Calculated properties

Compound	Space group	Case	measured	Method	Calculated band gap [eV]
rhombohedral SiC	R3m	-	SiC (phase not stated): band gap 2.86 eV (single crystal, 300 K, optical absorption)	HSE06	1.2
CdSe	-	(10-10) film, about 15 Å thick	-	PBE0@PBE	2.5